First-principles data

formula; symmetry; system; method; remark; result
polar orthorhombic (Pca21) HfO2 with La on 6.25% of the cation sites, Ce on 3.12% of the cation sites and compensating vacancies on 1.56% of the O sites; -; stress-free, one quasi-random Hf29La2CeO63 cell, single domain, axis 1 the long one and 3 along the polarization as counted from fluorite; HSE06; not checked against measurements; "elastic constant C44 89 GPa; elastic constant C55 71 GPa; elastic constant C66 111 GPa"
(0001) face of β-Si3N4 bearing 6.0 NH2 and 6.0 NH per 100 Å²; -; reaction N-H* + SiH3(NMe2) → N-SiH3* + HNMe2 (first ligand exchange), cell area 1.50 nm²; r²SCAN+rVV10; -; length of the new Si-N bond in the product 1.71 Å
gas-phase dissociative electron attachment e⁻ + OsMe2 → OsMe⁻ + CH3; -; -; B2GP-PLYP-D3(BJ)//ωB97X-D3(BJ); "not checked against measurements; a ground state's spin is unsure; spin-contaminated"; thermochemical threshold energy at 0 K 1.75 eV
gaseous Ta(CF3)F4; -; name: tetrafluoro(trifluoromethyl)tantalum; PBE0-D3(BJ)//ωB97X-D3(BJ); not checked against measurements; "vertical ionization energy 11.90 eV; adiabatic ionization energy 9.68 eV; vertical electron affinity 0.72 eV; adiabatic electron affinity 1.77 eV; anion vertical detachment energy 3.08 eV"
H2O2 adsorbed on silanol-terminated α-quartz SiO2(0001), 9.7 geminal Si–OH nm⁻²; -; non-dissociative adsorption, θ = 0.70 nm⁻²; ωB97M-V//r²SCAN+rVV10; the same calculation in r2SCAN+rVV10 missed its lab check; adsorption energy (negative if bound) -0.52 eV
gas-phase dissociative ionization e⁻ + VO(OMe)2 → VO(OMe) + OCH3⁺ (rearranged) + 2 e⁻; -; -; PBE0-D3(BJ)//ωB97X-D3(BJ); not checked against measurements; thermochemical threshold energy at 0 K 11.47 eV
amorphous In-Ga-Zn oxide (In:Ga:Zn = 4:1:1); -; "O atom (bonded to 3 In; to 3 In and 1 Ga without the defect; 2.71 Å from the defect) at an O vacancy (charge 0; the missing O was bonded to 2 In and 2 Ga; nearest metals Ga at 1.5 Å, Ga at 1.7 Å, In at 2.3 Å, In at 2.4 Å and Ga at 3.4 Å)"; r2SCAN; "not checked against measurements; a learned potential made the glass; the structure isn't a minimum in HSE06; with the core hole its sign may differ"; "initial-state O 1s binding-energy shift (relative to its element's mean in the defect-free film) 0.36 eV; initial-state O 1s binding-energy shift (relative to the same atom without the defect) 0.03 eV"
H2O on the clean SrO-terminated tetragonal SrTiO3(001) surface; -; non-dissociative adsorption, θ = 0.83 nm⁻²; r²SCAN+rVV10; "the real surface's reconstruction is left out; at best metastable, as a reacted form is lower in r2SCAN+rVV10"; "net Bader charge on the adsorbate -0.12 e; vacuum level shift on adsorption 0.57 eV"
low-density amorphous structure of InGaZnO4 at 4.75 grams per cubic centimetre; -; "O atom (neighbours In at 2.09 Å (which has 4 O), In at 2.13 Å (4 O), Zn at 2.15 Å (4 O), Zn at 2.16 Å (4 O); 2.55 Å from the defect) at an O vacancy (charge +1; the missing O was bonded to 2 In and 1 Ga; nearest metals Ga at 1.7 Å, In at 2.0 Å, In at 2.3 Å, Ga at 3.3 Å and Zn at 3.8 Å)"; HSE06 on r²SCAN geometries; "a learned potential made the glass; this form is never the stable one in HSE06"; "net s spin on the atom (in its PAW sphere) 0.006 electrons; net p spin on the atom (in its PAW sphere) 0.060 electrons"
gas-phase reaction HBr → Br + H; -; -; optB88-vdW//PBE0-D3(BJ); not checked against measurements; reaction enthalpy at 298 K 362.9 kJ/mol
hexagonal aluminum nitride; P63mc; I1 stacking fault on (0001), p = 2×10²⁰ cm⁻³; PBEsol on r²SCAN geometries; not checked against measurements; fault energy 96.5 mJ/m²
gaseous SnH3(NHtBu); -; name: (tert-butylamido)trihydridotin; B2GP-PLYP-D3(BJ)//ωB97X-D3(BJ); "not checked against measurements; the ion is at best metastable"; "adiabatic electron affinity -0.34 eV; anion vertical detachment energy 1.07 eV"
gas-phase dissociative electron attachment e⁻ + ZrCl3(OtBu) → ZrCl2(OtBu) + Cl⁻; -; -; PBE0-D3(BJ)//ωB97X-D3(BJ); not checked against measurements; thermochemical threshold energy at 0 K 1.47 eV
adsorbate-free Mo (110) facet; -; "N atom (in C2H6N; bonded to 2 C, and to 2 Mo of the surface) of the adsorbed product of the step Ti(NMe2)4 → Ti(NMe2)3* + NMe2*, adsorbed at an areal density of 0.89/nm²"; RPBE ΔSCF on r²SCAN+rVV10 geometries; "its lab check passed, but had no case like this; the product may have lower forms"; core-level N 1s binding energy (from the Fermi level, calibrated to one measured line) 398.53 eV
C2H2 adsorbed on Ru(0001); -; -; RPBE//rev-vdW-DF2; the same calculation in rev-vdW-DF2 missed its lab check; "adsorption energy (negative if bound) -2.42 eV; formation energy (against CH4(g) and H2(g)) 2.11 eV"
surface reaction Al(C2H5)2(ads) + TiBr4(ads) → Al(C2H5)2Br(ads) + TiBr3(ads) on Al-terminated Al3Ti(110); -; -; RPBE//rev-vdW-DF2; "the program warned about an electronic state; a reactant or product has no intact minimum"; activation barrier from the separately adsorbed reactants 0.50 eV
gaseous TaHCp2; -; -; PW6B95-D3(BJ)//ωB97X-D3(BJ); "the singlet is spin-contaminated, so the true gap may be twice this; strong spin-orbit coupling is left out"; energy of the singlet relative to the triplet 23.0 kJ/mol
bare (111) face of platinum; -; "reaction [C6H15O3Si]* + MoO2Cl2 → Cl* + [C6H15O3Si]MoO2Cl* at a full inhibitor layer of trimethoxy(propyl)silane (bound by Si(nPr)(OMe)3 → SiC6H15O3* + ½ H2; 1.8 per nm²), 1.67 nm² supercell, gas pressure 10 Pa"; transition-state theory on rev-vdW-DF2//r²SCAN+rVV10; "not checked against measurements; from a constrained structure, not a true saddle; the top may be a constrained point on the way into the layer; with estimated vibrations"; log10 of the rate constant of the reaction from the adsorbed state in s⁻¹ (400 °C) 10.2
orthorhombic titanium disilicide; Fddd; vacancy-mediated Ga diffusion, occupying the Si lattice site, associated with a missing Si atom, lattice constants in the order c > b > a; r2SCAN; -; "Bader charge of Ga (in the lowest state) -0.29 e; magnetic moment of Ga (in the lowest state) 0.0 μB; relaxation volume (in the lowest state) 3.1 Å³; shortest Ga-Si distance (in the lowest state) 2.58 Å; shortest Ga-Ti distance (in the lowest state) 2.60 Å"
diamond cubic Si; Fd-3m; interstitial Ca, in its lowest form at each charge; r2SCAN; -; "transition level above valence band (+2/+1) 0.58 eV; pressure coefficient of the transition level's height above the valence band (+2/+1) -18 meV/GPa; pressure coefficient of the transition level's depth below the conduction band (+2/+1) 0 meV/GPa"
Si2Cl6 on Si-terminated h-MoSi2(10-11); -; -; detailed balance with unit sticking on rev-vdW-DF2; this method missed its lab check on binding energies; "log10 of the desorption rate constant in s⁻¹ (200 °C) 11.7; log10 of the desorption rate constant in s⁻¹ (300 °C) 12.5; log10 of the desorption rate constant in s⁻¹ (400 °C) 13.0"
OH-terminated m-HfO2(-111) (terminal OH: 2.3 nm⁻², bridging OH: 2.3 nm⁻²); -; "surface Hf atom (bonded to 6 O, and to I of the adsorbate; 1.5 Å below the adsorbate-free surface's top heavy atom) beside the adsorbed product of the step O-HfI3* + H2O → O-HfI2(OH)* + HI (earlier: HfI4 binds at O-H and loses I as HI), adsorbed at an areal density of 0.76/nm²"; PBEsol ΔSCF on r²SCAN+rVV10 geometries; "its lab check passed, but had no case like this; the product may have lower forms; less sure for a transition metal in a compound"; core-level Hf 4f7/2 binding-energy shift (relative to the substrate's own line) 0.24 eV
added Ru atom in a-HfO2; -; most stable site in each amorphous cell, cell-averaged; PBEsol on r²SCAN geometries; "not checked against measurements; a learned potential made the glass; this method may prefer other sites"; transition level above valence band (+4/+3) 0.91 eV
H at the Σ11 (113)[1-10] STGB of Cu (fcc); -; interstitial segregant, 4.72 atoms/nm² of boundary; r2SCAN; -; "shortest H-Cu distance 1.76 Å; Bader charge of the H solute -0.27 e; expansion normal to the boundary, relative to the clean one 0.08 Å"
gas-phase dissociative ionization e⁻ + SnF4(SMe2) → SnF4 + Me2S⁺ + 2 e⁻; -; -; r²SCAN-D4//ωB97X-D3(BJ); not checked against measurements; thermochemical threshold energy at 0 K 9.48 eV
first transition state in the aqueous cleavage of the B-O bond of B(OH)2-OSi(OH)3 (a cluster model of borosilicate glass) by NH2O⁻; -; "3 further explicit waters, etchant at 1 mol/L, associative path; at this point: B-O forms"; ωB97M-V/SMD//B3LYP-D4; -; "B-O Wiberg bond order (bond to the leaving group) 0.92; intrinsic atomic orbital charge on the central B 0.90 e; intrinsic atomic orbital charge on the leaving O -0.89 e; B-O Wiberg bond order (forming bond) 0.21"
gaseous CF3CH2I; -; name: 1,1,1-trifluoro-2-iodoethane; r²SCAN-D4//ωB97X-D3(BJ); -; adiabatic ionization energy 9.72 eV
MoOCl4 adsorbed on Co(0001) precovered with 1 ML H in fcc hollows; -; non-dissociative adsorption, θ = 1.19 nm⁻²; rev-vdW-DF2; not checked against measurements; adsorption energy (negative if bound) -0.81 eV
gas-phase dissociation HfCl3(dmp)⁻ → HfCl2(dmp) + Cl⁻; -; dmp: 3-dimethylaminopropyl; ωB97M-V//ωB97X-D3(BJ); not checked against measurements; dissociation energy at 0 K 2.18 eV
alpha-Al2O3; R-3c; interstitial H next to interstitial O, charge +1, atom: Al with 6 O at 1.76 to 2.29 Å, 2.1 Å from the defect; r2SCAN; -; "Bader charge of Al (ground state) 2.50 e; change in the Bader charge of Al (from the perfect crystal) -0.01 e"
atomic oxygen adsorbed as a layer on Ni(111); -; supercell area of 0.85 nm²; optB88-vdW//rev-vdW-DF2; not checked against measurements; "mean formation energy per adsorbate (15.3 per nm², against O2(g)) -1.49 eV; mean formation energy per adsorbate (16.5 per nm², against O2(g)) -1.31 eV"
amorphous In-Ga-Zn-O (In:Ga:Zn = 3:1:2); -; "In atom (bonded to 5 O; to 6 O without the defect; 2.46 Å from the defect) at an O vacancy (charge +2; the missing O was bonded to 3 In and 1 Ga; nearest metals Ga at 2.2 Å, In at 2.3 Å, In at 2.4 Å, In at 2.5 Å and Zn at 3.2 Å)"; r2SCAN; "not checked against measurements; a learned potential made the glass; without the cell's charged background, about 0.2 eV higher per unit of positive charge; with the core hole its sign may differ"; "initial-state In 1s binding-energy shift (relative to its element's mean in the defect-free film) 0.25 eV; initial-state In 1s binding-energy shift (relative to the same atom without the defect) 0.48 eV"